Computed values

* pristine W(110), HfCl4 adsorbed on a full inhibitor layer of 1-hexyne (bound by BuCCH → C6H9* + ½ H2; 5.4 per nm²), lateral cell area: 1.48 nm²: r2SCAN+rVV10 nearest-neighbour distance from the molecule's Hf to inhibitor H 2.94 Å, z-position of the precursor Hf relative to the top heavy atom of the undisturbed layer 2.5 Å, net Bader charge of the adsorbed molecule 0.01 e
* pristine Ru(0001), HfCl4 adsorbed on a full inhibitor layer of isopropanol (bound by iPrOH → C3H7O* + ½ H2; 3.8 per nm²), lateral cell area: 1.57 nm²: r2SCAN+rVV10 (remark: it binds more strongly between the inhibitors) nearest-neighbour distance from the molecule's Hf to inhibitor H 2.93 Å, z-position of the precursor Hf relative to the top heavy atom of the undisturbed layer 2.7 Å, net Bader charge of the adsorbed molecule -0.01 e